Computed values

* tetragonal Cu3InTe2I2 (#115): DFT (r2SCAN) ρ_calc 5.84 g/cm³, E_hull (compound itself excluded from the hull) 34 meV per atom, E_coh 2.92 eV/atom
* triclinic Cd2Si3Se7S (#1): DFT (r2SCAN) ρ_calc 4.29 g/cm³, E_hull (compound itself excluded from the hull) 33 meV per atom, E_coh 3.42 eV/atom
* ScZr2B6 (P6/mmm): DFT (r2SCAN) ρ_calc 5.29 g/cm³, E_hull (compound itself excluded from the hull) -8 meV per atom, Fermi-level density of states 0.17 per eV per atom
* 1T-NbTe2: vdW-DF3-opt2 ρ_calc 7.33 g/cm³, E_hull (compound itself excluded from the hull) 42 meV per atom, Fermi-level density of states 0.73 per eV per atom; vs observed: NbTe2 (C2/m): density 7.6 g/cm³